Simulation summary

4H-carborundum in P6_3mc, substitutional molybdenum impurity at the silicon site (Mo_{Si}), 4H polytype, charge -1, spin 3/2, on the quasi-cubic site of Si, about Cs symmetry, nucleus: Si with 4 C at 1.83 to 1.89 Å, 3.12 Å from the atom with the most spin, mean of 2 alike by PBEsol on HSE06 geometries (remark: the isotropic part lacks core polarization) => isotropic ²⁹Si hyperfine parameter A_iso -16.1 MHz, ²⁹Si dipolar hyperfine coupling T (A∥ = a_iso + 2T) -0.93 MHz